DFT results

formula & symmetry & system & functional & result \\
\hline
Pu2TcPt3Si4 & #115 & - & r2SCAN & average Bader volume per Pu atom 19.6 Å³; average Bader volume per Tc atom 18.2 Å³; average Bader volume per Pt atom 23.1 Å³; average Bader volume per Si atom 11.7 Å³ \\
Li2AgPuBr8 & #2 & - & r²SCAN+rVV10 & E(VB) − E(VB−1) in the spin channel of the valence-band maximum 0.42 eV \\
EuBO3 & #2 & - & r2SCAN & elastic constant C44 31.7 GPa; elastic constant C55 53.8 GPa; elastic constant C66 47.2 GPa; elastic constant C14 2.0 GPa; elastic constant C15 -40.5 GPa; elastic constant C16 -33.6 GPa \\
Cs5BiMo4O16 & C2/c & - & r2SCAN & number of 4d electrons per molybdenum atom in filled states 3.5; occupied Mo 4d band center relative to the valence band maximum -3.41 eV; number of 2p electrons per oxygen atom in filled states 4.8; occupied O 2p band center relative to the valence band maximum -1.81 eV \\
IrAsTe & #198 & - & r2SCAN & m_e* 1.10 m_0 \\
Lu5GaS9 & #2 & - & r2SCAN & linear pressure coefficient of E_g -77.3 meV/GPa; computed volumetric deformation potential of the energy gap 4.19 eV; computed volume deformation potential of the minimum direct band gap 4.17 eV; modulus of hydrostatic compression 54.2 GPa \\
Rb2KAu3Bi2 & #166 & - & r²SCAN+rVV10 & formation energy relative to the convex hull 25 meV per atom; cohesive energy (E_coh) 2.78 eV atom⁻¹; D_calc 7.80 g/cm3; formation energy per atom including spin-orbit coupling -0.357 eV atom⁻¹ \\
LaNiIn & #62 & - & r2SCAN & Im ε_inter at ħω = 3 eV 15; Im ε_inter at ħω = 5 eV 5.6 \\
Sc3RuAl3Sn2 & #189 & - & r2SCAN & ω_p 1.78 eV; root mean square (RMS) electron velocity on the Fermi surface 2.86 ×10⁵ m/s; ρ·λ 47.9 ×10⁻¹⁶ Ω m²; ω_p,min 1.78 eV; maximum Drude plasma frequency 1.79 eV; product of resistivity and electron mean free path along the most favourable axis 43.0 ×10⁻¹⁶ Ω m² \\
NiPdF2 & R-3m & - & r²SCAN+U+rVV10 & average partial charge on nickel by Bader partitioning 1.44 e; average partial charge on palladium by Bader partitioning 0.05 e; average partial charge on fluorine by Bader partitioning -0.74 e \\
CsLiPuCl4 & #11 & - & r²SCAN+rVV10 & nearest-neighbour bond length d(Li–Cl) 2.20 Å; nearest-neighbour bond length d(Pu–Cl) 2.88 Å; nearest-neighbour bond length d(Cs–Cl) 3.31 Å \\
La4Sb2AsTe & #10 & 121Sb Mössbauer effect & r²SCAN+rVV10 & ⟨δ⟩ relative to InSb 1.11 mm/s \\
TiAlB4 & #71 & - & r2SCAN & DOS at E_F 0.20 per eV per atom \\
perovskite-type RbNbO3 & #38 & - & r2SCAN & average Bader volume per Rb atom 19.6 Å³; average Bader volume per Nb atom 9.6 Å³; average Bader volume per O atom 13.3 Å³ \\
Ca2IrGe2 & P4/mbm & - & r2SCAN & average imaginary part of the interband relative permittivity (800–2500 nm) 14 \\
C-type GaP3O9 & #9 & - & r²SCAN + SOC & r2SCAN+SOC band gap 6.05 eV \\
Tl2HfBr5Cl & #107 & - & r²SCAN+rVV10 & electron effective mass in the ab plane 1.0 m_0; electron effective mass along c 5.2 m_0 \\
TiAgSn & #194 & - & r2SCAN & DOS at E_F 0.45 per eV per atom \\
KHCO2 & Cmcm & - & r2SCAN & electron effective mass along [100] 1.7 m_0; electron effective mass along the b axis 1.8 m_0; electron effective mass along c 2.9 m_0 \\
SrZn2As2 & #139 & - & r²SCAN shifted to the HSE06 gap & n_∞ 3.36; high-frequency dielectric constant ε_∞ 11.3; real refractive index (589 nm) 3.94; static electronic birefringence 0.162; birefringence at a wavelength of 589 nm 0.459; optical absorption edge at 1 μm⁻¹ (direct transitions only) 1.42 eV \\
C18H20N4 & #2 & - & HSE06 & computed direct band gap 4.26 eV; computed fundamental gap including spin–orbit effects 4.17 eV \\
TiV2Ga & #131 & - & r2SCAN & ΔH_f -0.28 eV atom⁻¹ \\
Mg6Ir5In & #65 & - & r2SCAN & unscreened Drude ħω_p 4.85 eV; smallest principal value of unscreened ħω_p 3.92 eV; lowest plasmon frequency 15.69 eV; localised surface plasmon Q factor (−ε_1/ε_2) for 633 nm light 0.58; solar energy absorption of an opaque layer 32 %; luminous transmittance T_lum for a 10 nm thin film 26 % \\
Tl2AcPu3O12 & #166 & - & r2SCAN & ΔH_f -2.47 eV atom⁻¹ \\